Computed values

Within r2SCAN+rVV10, Sb<sub>2</sub>Te(0001) deposited on Mo<sub>3</sub>Si(111) is found to have a work of interfacial separation of 2.76 J m-2, a minimum atom–atom distance between film and substrate of 2.71 angstrom and a work function of Sb<sub>2</sub>Te minus that of Mo<sub>3</sub>Si of 0.750 eV.
Mg(0001) deposited on CuAl<sub>2</sub>(110) was studied in r2SCAN+rVV10, where its work of interfacial separation equals 1.66 J m-2, its minimum atom–atom distance between film and substrate equals 2.64 angstrom and its work function of Mg minus that of CuAl<sub>2</sub> equals -0.519 eV.
Within r2SCAN+rVV10, LaBi(100) deposited on InGaO<sub>3</sub>(10-12) (remark: this method failed a lab check: work of separation) is found to have a work of interfacial separation of 1.32 J m-2.
PtSe<sub>2</sub>(0001) deposited on LaCuOSe(100) was studied in r2SCAN+rVV10 (remark: this method failed a lab check: work of separation), where its work of interfacial separation equals 0.457 J m-2.
ScGe(001) deposited on Ba<sub>3</sub>In<sub>2</sub>O<sub>6</sub>(001) was studied in r2SCAN+rVV10 (remark: this method failed a lab check: work of separation), where its work of interfacial separation equals 1.40 J m-2.
Within r2SCAN+rVV10, KYS<sub>2</sub>(10-14) deposited on BaSnO<sub>3</sub>(110), fit 2 is found to have a work of interfacial separation of 0.874 J m-2, a minimum atom–atom distance between film and substrate of 2.24 angstrom and an interface dipole (ID) of 0.0748 eV.
CsS(011) deposited on ZrS<sub>2</sub>(0001) was studied in r2SCAN+rVV10, where its work of interfacial separation equals 0.333 J m-2, its minimum atom–atom distance between film and substrate equals 3.46 angstrom and its interface dipole (ID) equals -2.49 eV.
Within r2SCAN+rVV10, Cmc21 WP2(010) on Im-3m W(100) is found to have a work of interfacial separation of 4.64 J m-2, a minimum atom–atom distance between film and substrate of 2.40 angstrom and a work function of WP<sub>2</sub> minus that of W of 0.837 eV.